Task: estimate the r²SCAN+rVV10 result for Pd2SnS12 (space group P-1).
Answer: average volume per atom 23.2 Å3/atom